DFT results

When RbKBa6 [P-6m2] is calculated with r2SCAN meta-GGA, the electronic density of states near the Fermi level (within about 0.4 eV) is 1.532 states/eV per atom and the frequency of the highest optical mode at Γ in the computed cell is 85.37 cm^-1.

We ran DFT-LDA on a 2D sheet of InSbSeTe2 [#160] (3 layers) and found that its cleaving energy is 0.32 J m⁻².